Formula; Symmetry; System; Functional; Remark; Result
strontium hafnate (SrHfO3); Cmcm, orthorhombic; point defect Ba_Sr (8-fold site), sublattice concentration 1/8; PET-OMat-S+D3(BJ) (machine-learned potential); -; ΔE_sub 0.26 eV
LuRh2 Laves phase; -; point defect N_i^×, supercell size: 24 atoms, chemical potential limit: Lu-rich; SevenNet-0 (machine-learned potential); -; defect formation enthalpy ΔH_f 0.45 eV
Ca2Ni4CuGe3; P-4m2, tetragonal; -; rMS-RPBEl; -; DOS within ~0.4 eV of E_F 0.629 states/eV per atom
Mo3Al2C; P4132; Hg substituting for Al, 1 in 8; OFR2; -; DOS within ~0.4 eV of E_F 0.634 states/eV per atom
HfPt2S3Se3; Cm, monoclinic; 2D slab, 2L; HSE03; -; calculated band gap E_g 1.05 eV
Fe2GaAl; Fm-3m; neutral Fe-on-Al antisite, 32-atom cell; DFT-PBEsol; -; "DOS within ~0.4 eV of E_F 1.112 states/eV per atom; electron spin polarization in an energy window around E_F -45.01 %; net magnetic moment of the simulation cell (spin only) 12.59 μB; maximum atom-resolved spin moment 2.217 μB"
HfTiN; C2/m, monoclinic; -; DFT-HSE06; -; DOS within ~0.4 eV of E_F 0.482 states/eV per atom
NbCu2Zn3; P4/mmm; Cd substituting for Zn (14-fold site), 1 in 12; DFT-r2SCAN; -; "a-axis length 2.868 Å; unit-cell edge length c 10.10 Å; average nearest-neighbor distance at the 14-coordinate dopant site 2.776 Å; relative variation of the volume per atom 2.045 %"
CaAu2Al; R-3m; -; DFT-HSE06; doubtful: it includes the strain energy of another functional's geometry; ΔE_f -0.62 eV atom⁻¹
AgRh3Ni3Pt2; Cm, monoclinic; -; MS-B86bl; -; "DOS within ~0.4 eV of E_F 1.253 states/eV per atom; electron spin polarization in an energy window around E_F -18.47 %; maximum atom-resolved spin moment 0.895 μB"
(100) TaMo3CN surface; Imm2, orthorhombic; 6.4 Å slab; DFT-r2SCAN; -; E_surf 2.11 J m-2
CaBi2O4; Fdd2; -; HSE12s; -; electron band mass 0.48 m0
LiLaAg2P2; -; (10-10) film, about 15 Å thick (on the ordered crystal's own axes), with Cu for the outermost Ag; DFT-PBEsol; -; "average nearest-neighbor distance 2.510 Å; vertical distance between the top and bottom atoms 14.97 Å; nearest-neighbour distance from a substitution site to the rest of the slab 2.176 Å"
Hf3Ni2Ge3; Cmcm, orthorhombic; -; SevenNet-0 (machine-learned potential); -; "G_Hill 33.86 GPa; Young's modulus (Voigt–Reuss–Hill average) 94.53 GPa; Hill-averaged Poisson ratio 0.396"
indium(III) phosphate (InPO4); I4_1/amd, tetragonal; point defect Ge_In, sublattice concentration 1/6; DFT-HSE06; -; "calculated energy gap between occupied and unoccupied states 1.086 eV; net magnetic moment of the simulation cell (spin only) 1 μB; maximum atom-resolved spin moment 0.282 μB"
fluorite-type CoSi2; Fm-3m; -; DFT-PBEsol; -; DOS within ~0.4 eV of E_F 0.390 states/eV per atom